DFT results

Compound  Case  Theory  Remark  log10 of the association constant at 25 °C
complexation equilibrium [Ge(H₂O)₄]²⁺ + H₃SiO₄⁻ ⇌ [Ge(H₃SiO₄)(H₂O)₂]⁺ + 2 H₂O in water  ligand, in any protonation state: silicate  r²SCAN-D4/SMD//B3LYP-D4 with 12 explicit outer waters  the same calculation in ωB97M-V/SMD missed its lab check; the method's mean absolute error on like measurements is 2.9 log units; a structure keeps a stray imaginary mode  8.0
[Au(C₂O₄)(H₂O)₂]^+ + C₂O₄^2- = [Au(C₂O₄)₂]^- + 2 H₂O (aqueous)  ligand, in any protonation state: oxalate  LC-ωPBE-D3(BJ)/SMD//B3LYP-D4 with no outer waters  the same calculation in ωB97M-V/SMD missed its lab check; the method's mean absolute error on like measurements is 10.4 log units  28.9
formation of [Co(C₁₀H₈N₂)(H₂O)₄]²⁺ from [Co(H₂O)₆]²⁺ and C₁₀H₈N₂ with release of 2 H₂O in aqueous solution  ligand, in any protonation state: 2,2′-bipyridine  ωB97M-V/C-PCM//B3LYP-D4 with no outer waters  the same calculation in ωB97M-V/SMD missed its lab check  11.3
the aqueous equilibrium [Ti(H2O)6]³⁺ + C2O4²⁻ ⇌ [Ti(C2O4)(H2O)4]⁺ + 2 H2O  ligand, in any protonation state: oxalate  r²SCAN-D4/SMD//B3LYP-D4 with 12 explicit outer waters  the same calculation in ωB97M-V/SMD missed its lab check; the method's mean absolute error on like measurements is 2.9 log units  10.6